{"compound": "monoclinic GdRuGe2", "space_group": "No. 11", "method": "MACE-MPA-0 (machine-learned potential)", "lowest zone-center optical phonon frequency (negative if imaginary) [cm^-1]": 53.94}
{"compound": "orthorhombic NiMnO2F2", "space_group": "No. 65", "method": "rVV10", "remark": "not the ground state", "lowest zone-center optical phonon frequency (negative if imaginary) [cm^-1]": 64.09}
{"compound": "tetragonal Zr4N2O5", "space_group": "No. 108", "method": "r2SCAN meta-GGA", "lowest zone-center optical phonon frequency (negative if imaginary) [cm^-1]": 129.2}
{"compound": "MgCd2SeTe2", "space_group": "Immm", "method": "r2SCAN meta-GGA", "lowest zone-center optical phonon frequency (negative if imaginary) [cm^-1]": -53.90}
{"compound": "trigonal MgHgCdS3", "space_group": "No. 156", "method": "PET-MAD-S 1.6+D3(BJ) (machine-learned potential)", "lowest zone-center optical phonon frequency (negative if imaginary) [cm^-1]": 19.16}
{"compound": "cubic PbSrCrSnO6", "space_group": "No. 216", "method": "MACE-MPA-0 (machine-learned potential)", "lowest zone-center optical phonon frequency (negative if imaginary) [cm^-1]": -165.3}
{"compound": "tetragonal TiVSi", "space_group": "No. 129", "method": "HSE06 hybrid DFT", "lowest zone-center optical phonon frequency (negative if imaginary) [cm^-1]": 169.0}
{"compound": "bromoform (CHBr3)", "space_group": "P63", "system": "at 4.5 GPa", "method": "SevenNet-l3i5+D3(BJ) (machine-learned potential)", "lowest zone-center optical phonon frequency (negative if imaginary) [cm^-1]": 28.62}
{"compound": "monoclinic Pd8Zn2Sb", "space_group": "No. 12", "method": "PET-OMat-S (machine-learned potential)", "lowest zone-center optical phonon frequency (negative if imaginary) [cm^-1]": 61.50}
{"compound": "tetragonal AgCu", "space_group": "No. 123", "method": "EAM (force field)", "lowest zone-center optical phonon frequency (negative if imaginary) [cm^-1]": 144.3}
{"compound": "Sr2AgSb", "space_group": "Fm-3m", "method": "DFT (PBEsol)", "lowest zone-center optical phonon frequency (negative if imaginary) [cm^-1]": 58.43}
{"compound": "trigonal PbMg2Se2Te", "space_group": "No. 156", "method": "PET-OMAD-S (machine-learned potential)", "lowest zone-center optical phonon frequency (negative if imaginary) [cm^-1]": 58.81}
{"compound": "orthorhombic CaInCuS3", "space_group": "No. 63", "method": "MACE-MPA-0 (machine-learned potential)", "lowest zone-center optical phonon frequency (negative if imaginary) [cm^-1]": 37.16}
{"compound": "hexagonal Hg3S2Se", "space_group": "No. 186", "method": "PET-OMat-S (machine-learned potential)", "lowest zone-center optical phonon frequency (negative if imaginary) [cm^-1]": 16.93}
{"compound": "tetragonal Ti2IrPtNi2Tl2", "space_group": "No. 115", "method": "PET-OMat-S (machine-learned potential)", "lowest zone-center optical phonon frequency (negative if imaginary) [cm^-1]": -62.99}
{"compound": "orthorhombic CdMg4S2Se3", "space_group": "No. 44", "method": "PET-OMAD-S (machine-learned potential)", "lowest zone-center optical phonon frequency (negative if imaginary) [cm^-1]": 39.48}